Computed values

We ran HSE06 on r²SCAN geometries on an H on metal at an O vacancy holding one H (charge +1) in amorphous In-Zn oxide (In:Zn = 2:1) (remark: such values missed their lab check, which had only other elements; a learned potential made the glass; some sites aren't minima in HSE06; some sites include a lasting rearrangement of the glass) and found that its ²H quadrupole coupling constant magnitude C_Q averaged over the 5 sites where the ²H bonds to 1 In and 1 Zn is 0.062 MHz.
We ran r2SCAN on a hydroxyl's H at an O vacancy holding two H (charge +2) in amorphous In-Ga-Zn-O (In:Ga:Zn = 2:3:1) (remark: such values missed their lab check, which had only other elements; a learned potential made the glass; some sites include a lasting rearrangement of the glass) and found that its average absolute value of C_Q(²H) across 8 sites is 0.263 MHz, its smallest ²H NMR quadrupolar coupling magnitude C_Q in a set of 8 sites is 0.216 MHz, its largest absolute ²H quadrupole coupling constant C_Q among 8 sites is 0.289 MHz and its standard deviation (1σ) of the magnitude of the ²H quadrupolar coupling constant C_Q over 8 sites is 0.026 MHz.
When an H on metal at interstitial H (charge -1) in amorphous In-Ga-Zn-O (In:Ga:Zn = 1:2:1) is calculated with LAK on r²SCAN geometries (remark: such values missed their lab check, which had only other elements; a learned potential made the glass; most sites include a lasting rearrangement of the glass; most sites probably have a lower form), the site-averaged ²H quadrupolar coupling magnitude abs(C_Q) over 3 sites bonded to 1 In is 0.060 MHz and the ²H quadrupole coupling constant magnitude C_Q averaged over the 3 sites where the ²H bonds to 1 In and 1 Ga is 0.081 MHz.